We ran r²SCAN+SOC on MgMo2O4 in Fd-3m, cubic (at a pressure of 6 GPa) and found that its D(E) averaged from about 0.4 eV below to about 0.4 eV above EF is 0.451 states/eV per atom.

We ran PBEsol on CaNiIn2 in Cmcm and found that its D(E) averaged from about 0.4 eV below to about 0.4 eV above EF is 0.472 states/eV per atom.

We ran N12 on AuAg4Sn in Pm, monoclinic and found that its D(E) averaged from about 0.4 eV below to about 0.4 eV above EF is 0.267 states/eV per atom.

We ran HSE06 on TaTiVN3 in P3 and found that its D(E) averaged from about 0.4 eV below to about 0.4 eV above EF is 0.193 states/eV per atom.

We ran r2SCAN on VCuAl in P4/nmm, tetragonal and found that its D(E) averaged from about 0.4 eV below to about 0.4 eV above EF is 0.529 states/eV per atom.

We ran HSE06 on HfSi2GeSe8 in Cmm2, orthorhombic and found that its D(E) averaged from about 0.4 eV below to about 0.4 eV above EF is 0.206 states/eV per atom.

When ordered SrPdSb0.5As0.5 in C2/m, monoclinic is calculated with AM05 (remark: doubtful), the D(E) averaged from about 0.4 eV below to about 0.4 eV above EF is 0.636 states/eV per atom.

When Rh3Cu6InSn2 in C2/m is calculated with WC, the D(E) averaged from about 0.4 eV below to about 0.4 eV above EF is 0.378 states/eV per atom.

We ran HSE06 on NiPdAu2Sn8 in I4/mmm, tetragonal and found that its D(E) averaged from about 0.4 eV below to about 0.4 eV above EF is 0.365 states/eV per atom.

When Ag2P2O7 in C2/m, monoclinic is calculated with PBEsol, the D(E) averaged from about 0.4 eV below to about 0.4 eV above EF is 0.304 states/eV per atom, the Voigt–Reuss–Hill shear modulus is 30.03 GPa, the Young's modulus E in the Hill approximation is 79.34 GPa, the VRH Poisson's ratio is 0.321, the longitudinal acoustic velocity (polycrystalline average) is 4.963 km s⁻¹ and the transverse sound velocity vt of the polycrystalline aggregate is 2.547 km s⁻¹.

We ran LDA on ordered Pt2Pd2Mg0.5Cd0.5 in C2/m, monoclinic and found that its D(E) averaged from about 0.4 eV below to about 0.4 eV above EF is 1.047 states/eV per atom.

We ran PBEsol on Al3GaN2P2 in Cmm2 and found that its D(E) averaged from about 0.4 eV below to about 0.4 eV above EF is 0.147 states/eV per atom, its Voigt–Reuss–Hill shear modulus is 61.43 GPa, its Young's modulus E in the Hill approximation is 157.8 GPa, its highest zone-center phonon frequency of the computed cell is 553.8 cm^-1, its VRH Poisson's ratio is 0.285 and its calculated Vickers hardness (empirical relation) is 9.276 GPa.

We ran HSE06 on Zn3GaN4 in P-43m, cubic and found that its D(E) averaged from about 0.4 eV below to about 0.4 eV above EF is 0.482 states/eV per atom, its Voigt–Reuss–Hill shear modulus is 35.98 GPa, its Young's modulus E in the Hill approximation is 99.82 GPa, its highest zone-center phonon frequency of the computed cell is 643.1 cm^-1, its mixing energy relative to ZnN and GaN in the F-43m structure is 4.248 meV/atom and its VRH Poisson's ratio is 0.387.

We ran r2SCAN on Mn6Mo2W in Fmmm, orthorhombic (remark: doubtful) and found that its D(E) averaged from about 0.4 eV below to about 0.4 eV above EF is 0.844 states/eV per atom, its spin polarization P close to the Fermi level is -35.98 %, its highest zone-center phonon frequency of the computed cell is 279.3 cm^-1 and its highest spin magnetic moment among all atomic sites is 3.236 Bohr magnetons.

When W3Ta2Mo7 in Immm is calculated with HISS, the D(E) averaged from about 0.4 eV below to about 0.4 eV above EF is 0.343 states/eV per atom.

When HfTi5Mo2Ga4 in C2/m (+0.8% biaxial strain in the (001) plane) is calculated with PBEsol, the D(E) averaged from about 0.4 eV below to about 0.4 eV above EF is 0.601 states/eV per atom, the energy difference ΔE with respect to the unstrained lattice is 1.646 meV/atom and the average of the two in-plane principal stresses (tension taken as positive) is 2.138 GPa.